Ti3ZrB2 (P-1, #2), -0.75% (100) biaxial strain by r2SCAN+D3(BJ)-ATM → average volume per atom 13.7 Å^3/atom
Ca3PSb (Pmmn, #59), lattice fixed to that of Sr3PSb by DD-r2SCANH → calculated lowest direct bandgap 1.631 eV, median optical transition energy E_med 3.803 eV
C17H10FN3O2 (P-1, #2) by rVV10 → softest optical mode frequency at q = 0 (negative if unstable) 32.86 cm⁻¹
AlScCl6, sheet by HSE06 → E_vac − E_VBM 8.99 eV